Computed values

When Ag3Sn (I4/mmm) is calculated with r²SCAN, the DOS at E$_F$ with SOC is 0.30 per eV per atom. We ran r2SCAN shifted to the HSE06 gap on rhombohedral NpAc$_3$K$_3$O$_8$ (R$\bar{3}$m) and found that its lowest photon energy with direct absorption coefficient α$_{dir}$ ≥ 1 μm⁻¹ is 2.94 eV, its theoretical onset–gap separation (E$_{onset}$ − E$_{gap}$) is 0.04 eV, its lowest photon energy with direct absorption coefficient α$_{dir}$ ≥ 10 μm⁻¹ is 5.71 eV, its direct absorption coefficient at 589 nm is 0.00 per μm and its maximum theoretical PV efficiency for a 0.5-micrometer-thick absorber (direct absorption only) is 3.2 %. We ran r²SCAN on triclinic Ag$_2$Rb$_3$HP$_4$O$_{14}$ (P$\bar{1}$) and found that its E above hull is 2 meV per atom, its cohesive energy per atom is 4.64 eV per atom and its ρ$_{calc}$ is 3.67 g/cm³. When monoclinic CoLaB$_5$O$_{10}$ (P2$_1$/c) is calculated with r2SCAN+U, the hole effective mass along the b axis is 16 mₑ and the effective mass of holes at 10° to the c-axis is 31 mₑ. When monoclinic Mo$_2$Ho$_2$C$_3$ (C2/m) is calculated with r²SCAN, the ε″ (interband, 0.5 eV) is 49, the ε″ (interband, 0.75 eV) is 37, the ε″ (interband, 1 eV) is 35, the ε″ (interband, 1.25 eV) is 30, the ε″ (interband, 1.5 eV) is 22 and the ε″ (interband, 2 eV) is 14. When TiRhZn2 (P21/m) is calculated with r²SCAN, the Drude plasma energy ħΩ_p is 3.69 eV, the r.m.s. Fermi speed is 3.63 ×10⁵ m/s, the ρ$_0$ × λ is 14.7 ×10⁻¹⁶ Ω m², the smallest intraband plasma frequency is 3.02 eV, the plasma frequency along the direction where it is highest is 4.70 eV and the resistivity × MFP along the best axis is 10.5 ×10⁻¹⁶ Ω m². We ran r²SCAN on hexagonal La$_5$Si$_3$ (P6$_3$/mcm) and found that its EFG V$_{zz}$ (Si) is 2.56 ×10²¹ V/m² and its electric field gradient asymmetry η at the silicon nucleus is 0.24. When orthorhombic Ta$_2$LaN$_4$ (Cmcm) is calculated with r²SCAN, the DOS at E$_F$ with SOC is 0.19 per eV per atom and the spin-orbit-corrected cohesive energy E$_{coh}$ is 6.90 eV per atom.